Simulation summary

MgSnZn2Te4 (I-4), on the lattice of CdSnZn2Te4 by r2SCAN (remark: without LO-TO splitting) => highest zone-center phonon frequency 226 cm⁻¹
Pb3Ta2O8 (R-3m) by HSE06 (remark: without LO-TO splitting) => highest zone-center phonon frequency 903 cm⁻¹
L12 TiPd3, -0.75% biaxial strain in the (111) plane by MEAM (force field) (remark: without LO-TO splitting) => highest zone-center phonon frequency 267 cm⁻¹
Ga3AlPN3 (Pm), +1.6% uniaxial strain along [100], other dimensions held by SevenNet-0 (machine-learned potential) (remark: without LO-TO splitting) => highest zone-center phonon frequency 504 cm⁻¹
ordered LiMg0.5Zn0.5Bi (P-4m2) by BEEF-vdW (remark: without LO-TO splitting) => highest zone-center phonon frequency 234 cm⁻¹
copper(III) fluoride (C2/m), -2.4% biaxial strain in the (001) plane, other dimensions held by rVV10 (remark: without LO-TO splitting) => highest zone-center phonon frequency 486 cm⁻¹
ordered HgSn0.5Ge0.5P2 (I-4) by vdW-DF-C09 (remark: without LO-TO splitting) => highest zone-center phonon frequency 358 cm⁻¹
ordered Sc0.5In0.5N (P4/nmm) by PET-OMAD-S (machine-learned potential) (remark: without LO-TO splitting) => highest zone-center phonon frequency 582 cm⁻¹